When a (110)-oriented orthorhombic InGaAlP3 surface in #36 (thickness t = 7.7 Å) is calculated with SevenNet-l3i5 (machine-learned potential), the surface energy per unit area is 0.65 J/m².
When the Mg_Si defect in fluorite-type CoSi2 in #225 (substituted fraction x = 1/16) is calculated with BEEF-vdW, the DOS near E_F (about ±0.4 eV) is 0.449 states/eV per atom.
When hexagonal Sc6ZnBi2 in #189 is calculated with SevenNet-l3i5 (machine-learned potential) (remark: without LO-TO splitting), the maximum zone-center phonon frequency (no LO-TO splitting) is 193 cm⁻¹.
We ran r2SCAN on a neutral Au vacancy in Rb4Au2O in C2/m (35-atom cell, from the pure elements) and found that its E_f is 0.62 eV.
We ran MACE-MPA-0+D3(BJ) (machine-learned potential) on monoclinic Mg2TeCl2 in #12 and found that its average volume per atom is 23.8 A^3/atom.
When a (100)-oriented monoclinic Nb2W2Mo3 surface in #12 (thickness t = 14.9 Å) is calculated with PBEsol, the work function Φ is 3.95 eV.
We ran rSCAN on a (11-20)-oriented hexagonal RbAuTe surface in #194 (thickness t = 9.4 Å) and found that its valence band maximum below the vacuum level is 4.44 eV.
We ran HISS on Ag substituting for Sn in D019 Ti3Sn in P63/mmc (8.33% Ag) (remark: doubtful: the average over energy may be far from the value at the Fermi level itself, and can even change the other way) and found that its DOS near E_F (about ±0.4 eV) is 0.679 states/eV per atom.
When monoclinic TaWSi4 in #12 is calculated with HSE06, the DOS near E_F (about ±0.4 eV) is 0.203 states/eV per atom.
When a (110)-oriented C1b MnRhSb surface (thickness t = 8.5 Å) is calculated with r2SCAN, the avg. NN distance r_NN is 2.570 angstrom, the film thickness (nucleus to nucleus) is 6.583 angstrom and the shortest interatomic distance d_min is 2.527 angstrom.
We ran PBEsol on a (10-10)-oriented hexagonal RhNiP surface in #189 (thickness t = 15.3 Å) and found that its work function Φ is 5.02 eV.
We ran PBEsol on a (010)-oriented slab of Ba3Au4 (around 12 angstroms thick, outermost gold swapped out for nickel) and found that its avg. NN distance r_NN is 2.763 angstrom, its vertical distance between the top and bottom atoms is 9.659 angstrom and its distance from a substituent to the closest unsubstituted atom of the slab is 2.437 angstrom.
We ran optB86b-vdW on Ga substituting for Ge (4-fold site) in Ca2Pd4SnGe3 in C222 (1 in 9) and found that its DOS near E_F (about ±0.4 eV) is 0.471 states/eV per atom.
When CaCuBi in P63mc is calculated with HSE06, the DOS near E_F (about ±0.4 eV) is 0.033 states/eV per atom.
When monoclinic W2S3Se in #11 is calculated with PET-OMAD-S+D3(BJ) (machine-learned potential), the average volume per atom is 17.2 A^3/atom.
We ran PBEsol on the O_Cl defect in tetragonal Cs2SeF2Cl4 in #139 (substituted fraction x = 1/16) and found that its total spin moment per cell is 1 μ_B and its maximum spin magnetic moment on a single atom is 0.279 μ_B.